Simulation summary

compound; space group; method; remark; result
LiCrNbO4 (lithium chromium niobium oxide); P4322; HSE03; -; maximum local spin moment 2.665 μB
HgTlTe (mercury thallium telluride); Pnma; PBEsol; without LO-TO splitting; highest optical phonon frequency at Γ 96 cm^-1